Within SevenNet-l3i5 (machine-learned potential), Ti2Pd3 (C2/m) is found to have a minimum optical phonon frequency ω_min at the Γ point (imaginary modes negative) of 106.5 1/cm.

Within BEEF-vdW, YCo2Ge2 (I4/mmm) is found to have a minimum optical phonon frequency ω_min at the Γ point (imaginary modes negative) of 137.2 1/cm.

Within DFT-PBEsol, RbMgAsCl₆ (P312) is found to have a minimum optical phonon frequency ω_min at the Γ point (imaginary modes negative) of 50.69 1/cm, a direction-averaged optical dielectric constant of 3.113, a long-wavelength refractive index n∞ averaged over polarisation directions of 1.764 and a refractive index difference ne − no of -0.172.

Within DFT-PBEsol, niobium nitride (Nb₂N) (R3̄m) (external pressure of 8 GPa) is found to have a minimum optical phonon frequency ω_min at the Γ point (imaginary modes negative) of 160.7 1/cm.

Within PET-OMat-S (machine-learned potential), Y2HfNbSi2 (P-4m2) is found to have a minimum optical phonon frequency ω_min at the Γ point (imaginary modes negative) of 117.3 1/cm.

yttrium zirconium boride (YZr₂B₆) (P6/mmm) was studied in DFT-PBEsol, where its minimum optical phonon frequency ω_min at the Γ point (imaginary modes negative) equals 224.6 1/cm, its ρab (phonon-limited, 300 K) equals 6.727 μΩ·cm, its phonon resistivity ρph parallel to c at T = 300 K equals 8.649 μΩ·cm, its e-ph coupling constant equals 0.204 and its electron MFP at 300 K equals 21.82 nm.

the Ca-Ir-Pt compound Ca₂IrPt₃ (R3̄m) was studied in optB88-vdW, where its minimum optical phonon frequency ω_min at the Γ point (imaginary modes negative) equals 59.15 1/cm.

LiC₂HO₂ (P1̄) (+1.5% uniaxial strain parallel to [100]) was studied in DFT-r2SCAN, where its minimum optical phonon frequency ω_min at the Γ point (imaginary modes negative) equals 109.0 1/cm, its direction-averaged optical dielectric constant equals 2.641 and its long-wavelength refractive index n∞ averaged over polarisation directions equals 1.625.

Cs2Y2S3Te (P3m1) (-1.5% biaxial strain in the (0001) plane) was studied in DFT-r2SCAN, where its minimum optical phonon frequency ω_min at the Γ point (imaginary modes negative) equals 38.93 1/cm, its direction-averaged optical dielectric constant equals 5.169 and its long-wavelength refractive index n∞ averaged over polarisation directions equals 2.273.

Within DFT-PBEsol, the Ta-Pt compound TaPt₂ (Immm) (external pressure of 6 GPa) is found to have a minimum optical phonon frequency ω_min at the Γ point (imaginary modes negative) of 114.7 1/cm.

Within DFT-PBEsol, Ba2AlBiO6 (Fm-3m) is found to have a minimum optical phonon frequency ω_min at the Γ point (imaginary modes negative) of 80.22 1/cm.

Within DFT-r2SCAN, Sn4CdTe5 (I4/m) is found to have a minimum optical phonon frequency ω_min at the Γ point (imaginary modes negative) of -28.01 1/cm.

Within HISS, francium iron fluoride (FrFeF₆) (R3̄) (in the unit cell of FrOsF₆) is found to have a minimum optical phonon frequency ω_min at the Γ point (imaginary modes negative) of 30.85 1/cm.

K2NiF4-type Rb₂ZnF₄ (I4/mmm) was studied in HSE12, where its minimum optical phonon frequency ω_min at the Γ point (imaginary modes negative) equals 75.81 1/cm.

Within AM05, L10 CoPt (P4/mmm) is found to have a minimum optical phonon frequency ω_min at the Γ point (imaginary modes negative) of 179.7 1/cm.

In5AlP4As2 (P3m1) was studied in DFT-r2SCAN, where its minimum optical phonon frequency ω_min at the Γ point (imaginary modes negative) equals 30.07 1/cm, its Tr(κL)/3 at 300 K equals 13.93 W m-1 K-1, its basal-plane (⊥ c) lattice thermal conductivity at T = 300 K equals 16.45 W m-1 K-1 and its κl,avg (300 K, no isotope scattering) equals 13.95 W m-1 K-1.

Within r²SCAN+rVV10, thallium lead sulfide (Tl₂Pb₂S₃) (C2/m) (-1% equibiaxial strain in (001)) is found to have a minimum optical phonon frequency ω_min at the Γ point (imaginary modes negative) of 38.45 1/cm.

chalcopyrite CuAlS2 (I-42d) (+1% uniaxial strain along [001]) was studied in DFT-r2SCAN, where its minimum optical phonon frequency ω_min at the Γ point (imaginary modes negative) equals 82.96 1/cm, its direction-averaged optical dielectric constant equals 6.002, its long-wavelength refractive index n∞ averaged over polarisation directions equals 2.450 and its refractive index difference ne − no equals -0.008. Experiment gives unstrained CuAlS2 (chalcopyrite, I-42d) a refractive index of 2.4.

Ta2VRh (P4/mmm) was studied in DFT-PBEsol, where its minimum optical phonon frequency ω_min at the Γ point (imaginary modes negative) equals 104.0 1/cm, its ρab (phonon-limited, 300 K) equals 27.65 μΩ·cm, its phonon resistivity ρph parallel to c at T = 300 K equals 46.77 μΩ·cm, its e-ph coupling constant equals 0.591 and its electron MFP at 300 K equals 3.680 nm.

Within r²SCAN+D3(BJ), Bi₂OSe₂ (C2/m) is found to have a minimum optical phonon frequency ω_min at the Γ point (imaginary modes negative) of 38.26 1/cm.

Within DFT-r2SCAN, strontium tin oxide (SrSnO₃) (Cmcm) (+0.8% uniaxial strain parallel to [100]) is found to have a minimum optical phonon frequency ω_min at the Γ point (imaginary modes negative) of 92.66 1/cm, a direction-averaged optical dielectric constant of 3.957 and a long-wavelength refractive index n∞ averaged over polarisation directions of 1.989.

Within MACE-MPA-0 (machine-learned potential), Hg3Mg3S5Te (P3m1) (on the lattice of Cd3Mg3S5Te) is found to have a minimum optical phonon frequency ω_min at the Γ point (imaginary modes negative) of 13.85 1/cm.

Within DFT-HSE06, Ac2O3 (P-3m1) is found to have a minimum optical phonon frequency ω_min at the Γ point (imaginary modes negative) of 79.69 1/cm.

the Y-Ru-Ni compound Y₃RuNi₂ (P4/mmm) was studied in DFT-PBEsol, where its minimum optical phonon frequency ω_min at the Γ point (imaginary modes negative) equals 67.84 1/cm.